First-principles data

crystal  system  method  distance between Co and its nearest neighbor O in the -2 charge state [Å]  displacement of Co from the lattice site in charge state -2 [Å]  distance between Co and its nearest neighbor O in the -3 charge state [Å]  displacement of Co from the lattice site in charge state -3 [Å]
wurtzite beryllium oxide  cobalt-on-beryllium substitution  DFT-HSE06  1.91  0.27  1.86  0.40